Computed values

| Formula | Symmetry | Method | Formation enthalpy [eV atom⁻¹] |
|---|---|---|---|
| Co4NiCu3 | R-3m | DFT-PBEsol | 0.12 |